Calculated properties

According to DFT (PBEsol), a neutral Va(Mg) center (8-fold site) in Mg₄Cu₅Zn (P4/mmm) (simulation box of 40 atoms) has an electronic density of states near the Fermi level (within about 0.4 eV) of 0.304 states/eV per atom.

At the DFT (PBEsol) level, a neutral Zn vacancy (site 1 of 2) in Ru4Zn2GaGe (P4/mmm) (32-atom cell) shows an electronic density of states near the Fermi level (within about 0.4 eV) of 1.077 states/eV per atom.

According to HISS, Sc₃Pd₂Ge₄ (C2/m) has an electronic density of states near the Fermi level (within about 0.4 eV) of 0.258 states/eV per atom.

At the DFT (r2SCAN) level, CaY3Si8 (P-4m2) shows an electronic density of states near the Fermi level (within about 0.4 eV) of 0.351 states/eV per atom.

According to DFT (r2SCAN), NbVS₅ (P2₁/m) has an electronic density of states near the Fermi level (within about 0.4 eV) of 0.377 states/eV per atom.

At the DFT (r2SCAN) level, CaAg₂Zn₉ (C2/m) shows an electronic density of states near the Fermi level (within about 0.4 eV) of 0.210 states/eV per atom.

At the hybrid DFT (HSE06) level, a neutral Va(Al) center (next to 4 Rh and 4 Ru) in Ru₂RhAl₃ (P4/mmm) (simulation box of 24 atoms) shows an electronic density of states near the Fermi level (within about 0.4 eV) of 0.538 states/eV per atom.

At the HISS level, alpha-tin monoxide shows an electronic density of states near the Fermi level (within about 0.4 eV) of 0.014 states/eV per atom.

According to HSEsol, Zr₈Ir₃Rh₃Co₂ (Cm) has an electronic density of states near the Fermi level (within about 0.4 eV) of 0.454 states/eV per atom.

At the WC level, a Co(Pt) center in Fe₅Pt₂PdNi₂ (P4/mmm) (dopant: Co, 25%) shows an electronic density of states near the Fermi level (within about 0.4 eV) of 0.869 states/eV per atom, a degree of spin polarisation around E_F of -58.46 %, a total spin moment m_s of the cell of 34.42 Bohr magnetons and a maximum atom-resolved spin moment of 2.846 Bohr magnetons.

According to hybrid DFT (HSE06), ScZrTiNbC₄ (Imma) has an electronic density of states near the Fermi level (within about 0.4 eV) of 0.125 states/eV per atom and an alloy formation enthalpy from the Imma parent compounds ScZr₂NbC₄ and ScTi₂NbC₄ of 42.84 meV atom⁻¹.

At the DFT (PBEsol) level, an Al(V) center in MAX-phase V₂GaC (1 out of 16) shows an electronic density of states near the Fermi level (within about 0.4 eV) of 0.532 states/eV per atom.

According to hybrid DFT (HSE06), a Zn(Pd) center in PdCu₅ (Cmmm) (dopant: Zn, 25%) has an electronic density of states near the Fermi level (within about 0.4 eV) of 0.217 states/eV per atom.

According to HISS, a neutral Va(Nb) center in LaNb₂Al₄ (I4/mmm) (simulation box of 28 atoms) has an electronic density of states near the Fermi level (within about 0.4 eV) of 0.491 states/eV per atom.

At the DFT (r2SCAN) level, a neutral Va(Ir) center (site 1 of 3) in RuIr₅ (Cmmm) (simulation box of 36 atoms) shows an electronic density of states near the Fermi level (within about 0.4 eV) of 0.922 states/eV per atom.

According to DFT (PBEsol), Nb₆MoW (Cmmm) has an electronic density of states near the Fermi level (within about 0.4 eV) of 1.086 states/eV per atom and an alloy formation enthalpy from the P4/mmm parent compounds Nb₃Mo and Nb₃W of -0.075 meV atom⁻¹.

According to DFT (PBEsol), Ba₂Sb₃AsP₂ (P1) has an electronic density of states near the Fermi level (within about 0.4 eV) of 0.132 states/eV per atom and an alloy formation enthalpy from the C2/m parent compounds BaAs₂P and BaSb₂P of 9.112 meV atom⁻¹.

According to HSE03, HfNbMo₂N₄ (P3m1) has an electronic density of states near the Fermi level (within about 0.4 eV) of 0.433 states/eV per atom.

According to DFT (r2SCAN), a Zn(Mg) center in Mg₂MoPd₉ (P4/mmm) (1 out of 8) has an electronic density of states near the Fermi level (within about 0.4 eV) of 0.725 states/eV per atom.

At the DFT (r2SCAN) level, Cr substituting for Si in TaSi2 (P3212) (1 in 18) shows an electronic density of states near the Fermi level (within about 0.4 eV) of 0.321 states/eV per atom, a degree of spin polarisation around E_F of 8.32 %, a total spin moment m_s of the cell of 3.255 Bohr magnetons and a maximum atom-resolved spin moment of 2.974 Bohr magnetons.

According to r²SCAN+D3(BJ), Ta substituting for Nb (4-fold site) in Nb2W2S5Te3 (Pm) (1 in 4) has an electronic density of states near the Fermi level (within about 0.4 eV) of 0.375 states/eV per atom.

At the r²SCAN+SOC level, a Hg(Ga) center (12-fold site) in Y₇Ga₃N₂ (P2/m) (1 out of 6) shows an electronic density of states near the Fermi level (within about 0.4 eV) of 0.412 states/eV per atom.

At the DFT (r2SCAN) level, a Nb(Ti) center in TiV (P4/nmm) (1 out of 16) shows an electronic density of states near the Fermi level (within about 0.4 eV) of 1.470 states/eV per atom.

According to r²SCAN+D4, I substituting for Te (6-fold site) in a sheet of Bi3Te4 (25% I) (remark: doubtful) has an electronic density of states near the Fermi level (within about 0.4 eV) of 0.544 states/eV per atom.